Calculated properties

Compound & Case & Theory & Remark & Vibrational frequency in the harmonic approximation [1/cm] & Harmonic LVM frequency (defect nitrogen as ¹⁵N instead of ¹⁴N) [1/cm] & Harmonic wavenumber after ¹⁶O → ¹⁸O isotopic substitution of one oxygen atom 1.43 Å from the defect's nitrogen [1/cm] \\
\hline
m-hafnium dioxide & hafnium-site aluminum paired with oxygen-site nitrogen, charge +2, at a 3-fold site of O, C1 symmetry, local vibrational mode: the only one & r2SCAN meta-GGA & its lab check passed, but had no case like this & 987 & 968 & 971 \\